{"compound": "BaNiRhSb₂", "space_group": "No. 119", "method": "r²SCAN", "unscreened Drude plasma energy [eV]": 4.08, "minimum principal-axis bare plasma energy ħω_p,min [eV]": 3.69, "energy of the lowest plasmon mode [eV]": 12.40, "−ε′/ε″ (633 nm)": 0.06, "opaque-surface solar absorptance α_sol [%]": 48, "VLT (10 nm film) [%]": 42}
{"compound": "Mg2Pd9Au", "space_group": "P4/mmm", "method": "r²SCAN", "unscreened Drude plasma energy [eV]": 4.84, "minimum principal-axis bare plasma energy ħω_p,min [eV]": 4.69, "−ε′/ε″ (633 nm)": 0.60, "opaque-surface solar absorptance α_sol [%]": 30, "VLT (10 nm film) [%]": 27, "energy width ΔE of the hyperbolic window [eV]": 0.00}
{"compound": "YMnCoSi₂", "space_group": "No. 119", "method": "r²SCAN", "unscreened Drude plasma energy [eV]": 3.19, "minimum principal-axis bare plasma energy ħω_p,min [eV]": 2.83, "energy of the lowest plasmon mode [eV]": 17.01, "opaque-surface solar absorptance α_sol [%]": 48, "VLT (10 nm film) [%]": 29, "energy width ΔE of the hyperbolic window [eV]": 0.00}
{"compound": "Li₁₇Ag₃Sn₆", "space_group": "No. 157", "method": "r²SCAN", "unscreened Drude plasma energy [eV]": 4.23, "minimum principal-axis bare plasma energy ħω_p,min [eV]": 2.39, "opaque-surface solar absorptance α_sol [%]": 52, "VLT (10 nm film) [%]": 34, "average interband ε₂ between 800 and 2500 nm": 7.8}
{"compound": "SrAgIn₄", "space_group": "No. 63", "method": "r²SCAN", "unscreened Drude plasma energy [eV]": 4.62, "minimum principal-axis bare plasma energy ħω_p,min [eV]": 4.18, "energy of the lowest plasmon mode [eV]": 11.03, "−ε′/ε″ (633 nm)": 0.86, "opaque-surface solar absorptance α_sol [%]": 26, "VLT (10 nm film) [%]": 21}
{"compound": "Hf₂Zn₃Ga", "space_group": "No. 69", "method": "r²SCAN", "unscreened Drude plasma energy [eV]": 3.86, "minimum principal-axis bare plasma energy ħω_p,min [eV]": 3.61, "energy of the lowest plasmon mode [eV]": 15.93, "opaque-surface solar absorptance α_sol [%]": 49, "VLT (10 nm film) [%]": 28, "energy width ΔE of the hyperbolic window [eV]": 0.00}
{"compound": "Ba₂Rh₃Sn", "space_group": "No. 166", "method": "r²SCAN", "unscreened Drude plasma energy [eV]": 3.65, "minimum principal-axis bare plasma energy ħω_p,min [eV]": 3.48, "energy of the lowest plasmon mode [eV]": 11.78, "−ε′/ε″ (633 nm)": 0.18, "opaque-surface solar absorptance α_sol [%]": 46, "VLT (10 nm film) [%]": 29}
{"compound": "Sc₄InC₂Sb", "space_group": "No. 187", "method": "r²SCAN", "unscreened Drude plasma energy [eV]": 4.26, "minimum principal-axis bare plasma energy ħω_p,min [eV]": 0.42, "energy of the lowest plasmon mode [eV]": 13.78, "−ε′/ε″ (633 nm)": 0.14, "opaque-surface solar absorptance α_sol [%]": 46, "VLT (10 nm film) [%]": 38}
{"compound": "CoIrPt", "space_group": "No. 107", "method": "r²SCAN", "unscreened Drude plasma energy [eV]": 6.08, "minimum principal-axis bare plasma energy ħω_p,min [eV]": 3.54, "−ε′/ε″ (633 nm)": 0.66, "opaque-surface solar absorptance α_sol [%]": 24, "VLT (10 nm film) [%]": 13, "energy width ΔE of the hyperbolic window [eV]": 0.00}
{"compound": "Nb₂MoRh", "space_group": "No. 123", "method": "r²SCAN", "unscreened Drude plasma energy [eV]": 5.12, "minimum principal-axis bare plasma energy ħω_p,min [eV]": 5.07, "energy of the lowest plasmon mode [eV]": 11.35, "−ε′/ε″ (633 nm)": 0.14, "opaque-surface solar absorptance α_sol [%]": 35, "VLT (10 nm film) [%]": 11}
{"compound": "W₂RhB₂", "space_group": "No. 127", "method": "r²SCAN", "unscreened Drude plasma energy [eV]": 3.60, "minimum principal-axis bare plasma energy ħω_p,min [eV]": 3.31, "opaque-surface solar absorptance α_sol [%]": 44, "VLT (10 nm film) [%]": 17, "energy width ΔE of the hyperbolic window [eV]": 0.00, "average interband ε₂ between 800 and 2500 nm": 42}
{"compound": "Y₂PdAl₃", "space_group": "No. 194", "method": "r²SCAN", "unscreened Drude plasma energy [eV]": 3.63, "minimum principal-axis bare plasma energy ħω_p,min [eV]": 3.39, "energy of the lowest plasmon mode [eV]": 14.80, "−ε′/ε″ (633 nm)": 0.07, "opaque-surface solar absorptance α_sol [%]": 43, "VLT (10 nm film) [%]": 27}